Task: estimate the DFT-HSE06 result for Zr8Zn3CdO2 in P1.
Answer: volume 18.1 Å³/atom